{"compound": "hydroxylated (0001) surface of wurtzite ZnO with 5.6 bridging OH groups per nm²", "system": "I atom (bonded to Zn of the surface; accepting an H bond from O; one of 2 alike) of reacted SiH2I2 (split into SiH2 (on O) and 2 × I (on Zn)), coverage 0.92 per nm²", "method": "r2SCAN ΔSCF on r2SCAN+rVV10 geometries", "remark": "its lab check passed, but had no case like this; the slab has an unscreened polarization field; the slab's own field lowers the top's lines by roughly 0.2 eV against the substrate's; other products may be lower", "I 3d5/2 core ionization energy (relative to the vacuum level of the surface with no adsorbate, calibrated using one experimental peak) [eV]": 622.51}
{"compound": "pristine CoSi₂(111) terminated by a complete Si–Co–Si triple layer", "system": "I atom (in I2Si; bonded to Si) of reacted SiI4 (split into I2Si (on Co and Si) and 2 × I (on Co and Si)), coverage 0.91 per nm²", "method": "r2SCAN ΔSCF on r2SCAN+rVV10 geometries", "remark": "its lab check passed, but had no case like this; other products may be lower", "BE(I 3d5/2) relative to the Fermi edge with single-line experimental calibration [eV]": 619.74}